Formula  Symmetry  Theory  Result
YTaIr  Imma  DFT-r2SCAN  mean Bader atomic volume of yttrium 14.9 Å³; mean Bader atomic volume of tantalum 18.7 Å³; mean Bader atomic volume of iridium 25.7 Å³
MnGeF6  Fm-3m  r²SCAN+U  mean Bader atomic volume of manganese 9.9 Å³; mean Bader atomic volume of germanium 5.4 Å³; mean Bader atomic volume of fluorine 15.4 Å³
SrMg2Ag3  P6/mmm  DFT-r2SCAN  mean Bader atomic volume of strontium 21.9 Å³; mean Bader atomic volume of magnesium 8.2 Å³; mean Bader atomic volume of silver 32.8 Å³
Sr3Ca2YTe6  C2/m  r²SCAN+rVV10  mean Bader atomic volume of strontium 20.3 Å³; mean Bader atomic volume of calcium 14.8 Å³; mean Bader atomic volume of yttrium 17.7 Å³; mean Bader atomic volume of tellurium 49.1 Å³
SrOsF6  P-1  DFT-r2SCAN  mean Bader atomic volume of strontium 16.6 Å³; mean Bader atomic volume of osmium 11.9 Å³; mean Bader atomic volume of fluorine 12.6 Å³
V2WIr3  P4/mmm  DFT-r2SCAN  mean Bader atomic volume of vanadium 9.2 Å³; mean Bader atomic volume of tungsten 12.9 Å³; mean Bader atomic volume of iridium 17.7 Å³
Sc2NiGe3  Cm  DFT-r2SCAN  mean Bader atomic volume of scandium 11.5 Å³; mean Bader atomic volume of nickel 15.5 Å³; mean Bader atomic volume of germanium 20.7 Å³
CaFeV(P2O7)2  P1  r²SCAN+U  mean Bader atomic volume of calcium 12.4 Å³; mean Bader atomic volume of iron 7.8 Å³; mean Bader atomic volume of vanadium 8.1 Å³; mean Bader atomic volume of phosphorus 2.8 Å³; mean Bader atomic volume of oxygen 15.8 Å³
KCu2AsBr6  R-3  r²SCAN+rVV10  mean Bader atomic volume of potassium 21.4 Å³; mean Bader atomic volume of copper 18.3 Å³; mean Bader atomic volume of arsenic 16.4 Å³; mean Bader atomic volume of bromine 36.9 Å³
Sc2HfPt3Ge3  Amm2  DFT-r2SCAN  mean Bader atomic volume of scandium 10.7 Å³; mean Bader atomic volume of hafnium 14.1 Å³; mean Bader atomic volume of platinum 21.9 Å³; mean Bader atomic volume of germanium 17.1 Å³
Hf5In3B  P63/mcm  DFT-r2SCAN  mean Bader atomic volume of hafnium 16.5 Å³; mean Bader atomic volume of indium 27.3 Å³; mean Bader atomic volume of boron 15.4 Å³
LiTl2AsI6  R3  r²SCAN+rVV10  mean Bader atomic volume of lithium 4.2 Å³; mean Bader atomic volume of thallium 34.3 Å³; mean Bader atomic volume of arsenic 18.1 Å³; mean Bader atomic volume of iodine 45.5 Å³